In6IrSr [Pmma], neutral Sr-on-In antisite defect (site 1 of 5), 32-site supercell | DFT-HSE06 | DOS within ~0.4 eV of EF: 0.271 states/eV per atom
Ag4Pd5Mg(110) [P4/mmm], 6.7-Å-thick slab | DFT-r2SCAN | calculated band gap: 0.0 eV
AlCa2GeAs [P2_1/m] | DFT-PBEsol (remark: without LO-TO splitting) | highest-frequency Γ mode without LO–TO splitting: 342 cm-1
LuAlHF5 [I4mm] | DFT-PBEsol | formation energy from the elements: -3.2 eV per atom
NbAlC2(11-20) [R-3m], 7.8-Å-thick slab | DFT-PBEsol (remark: doubtful) | DOS within ~0.2 eV of EF: 0.350 states/eV per atom
PtLaAs(110) [I4_1md], 4.5-Å-thick slab | DFT-HSE06 | work function φ: 3.5 eV
NiCo3(100) [I4/mmm], 5.2-Å-thick slab | EAM (force field) | surface energy σ: 2.0 J m⁻²
thallous carbonate [C2/m], neutral Tl vacancy (4-fold site), 36-site supercell | DFT-PBEsol | cell spin magnetic moment: 0.936 Bohr magnetons | maximum local spin moment: 0.122 Bohr magnetons
Ga3Co4V [I4/mmm] | DFT-PBEsol | second-order elastic constant C13: 175.8 GPa | second-order elastic constant C33: 274.4 GPa | second-order elastic constant C44: 122.2 GPa | maximum local spin moment: 0.593 Bohr magnetons | VRH Poisson's ratio: 0.322 | polycrystalline P-wave velocity: 6.003 km s⁻¹
MoZnInF6 [P312], (11-20) surface, 8.2 Å film | DFT-HSE06 | magnetic moment per atom: 0.3 μB/atom
NiCo2(001) [I4_1/amd], 10.3-Å-thick slab | r²SCAN+rVV10 | work function φ: 4.6 eV
GaTi4C2S [P-6m2], Ge substituting for Ga, 1 out of 4 | DFT-r2SCAN | substitution energy: -0.3 eV
Ni2Pt2Co [R3m] | BEEF-vdW | DOS within ~0.2 eV of EF: 1.312 states/eV per atom | spin polarization near the Fermi level: -67.02 % | maximum local spin moment: 1.846 Bohr magnetons
CdHg2SeTe2 [Cmc21] | DFT-PBEsol (remark: without LO-TO splitting) | highest-frequency Γ mode without LO–TO splitting: 181 cm-1
CdSnO3 [R3c] | GAM (remark: doubtful: it includes the strain energy of another functional's geometry) | formation energy from the elements: -1.3 eV per atom
Zn2CdSe3 [I-4m2], neutral Zn vacancy, 30-atom supercell, referenced to the pure elements | PET-MAD-S 1.6 (machine-learned potential) | E_f: 3.4 eV
ZnAuPdSc(110) [F-43m], 9.0-Å-thick slab | DFT-PBEsol | work function φ: 4.2 eV
Ga2Zn2Ca2Sr [R-3m] | PET-OMAD-S (machine-learned potential) | compression modulus: 31 GPa
manganese ditelluride(001) [Pa-3], 6.3-Å-thick slab | BLYP | work function φ: 4.0 eV
NaCu2H2Se2O10 [C2/m], neutral H vacancy, 34-atom cell, from the pure elements | DFT-r2SCAN | E_f: 2.6 eV
Ta2NbMoSe8 [P-6m2], neutral Mo-on-Ta antisite, 36-atom cell | r²SCAN+rVV10 | DOS within ~0.4 eV of EF: 0.504 states/eV per atom
TaSSe [R3m] | r²SCAN+D3(BJ) | volume: 21 Å3/atom
ZrSnS4, neutral Zr vacancy in a sheet, 36-atom cell | HSE12s | calculated maximum bandgap in the neighbourhood of the Fermi energy: 2.198 eV | calculated highest occupied to lowest unoccupied eigenvalue gap: 2.198 eV
ordered In0.2Ga0.8As0.6Sb0.4 [R3m], Ge substituting for Ga (next to 3 As and 1 Sb), 1 out of 12 | DFT-PBEsol (remark: doubtful: it relaxed to a cell whose proportions differ from the given one's by over 8%) | DOS within ~0.4 eV of EF: 0.112 states/eV per atom
BiY2SbO8(010) [Cmmm], 7.2-Å-thick slab | mTASK | calculated band gap: 2.1 eV
Ni5Pt6Si(010) [Cmmm], 11.5-Å-thick slab | DFT-r2SCAN | surface energy σ: 2.3 J m⁻²
Bi2Sb4S2Te7 [P3m1], Cl substituting for Te (site 5 of 7), 1 out of 21 | r²SCAN+D3(BJ) (remark: doubtful: the cells may differ in a second way, such as a distortion that only some of them made, so their differences needn't come from the stated change) | a: 4.256 Å | length of lattice vector c: 30.17 Å | avg. dopant–NN distance (6 neighbors): 3.209 Å | per-atom volume change ΔV/V0: 0.463 %
ScIn2AlN4 [P2/m], Zn substituting for Al, 1 in 4 | DFT-PBEsol | substitution energy: 3.3 eV
Rb2CaBr4 [C2/m], (100) surface, 12.2 Å film | HLE17 | electron affinity (EA): 1.8 eV
Zr4N(110) [Cmce], 8.4-Å-thick slab | PET-OMat-S (machine-learned potential) | surface energy σ: 1.9 J m⁻²
Al6Ag3TaTi2 [I4mm], neutral Ti-on-Ta antisite defect, 48-atom supercell, referenced to the pure elements | r²SCAN+rVV10 | E_f: -0.4 eV
AgAuPdY [I-4m2], neutral Y-on-Ag antisite defect, 32-atom supercell, referenced to the pure elements | TM (remark: doubtful: it includes the strain energy of another functional's geometry) | E_f: 0.6 eV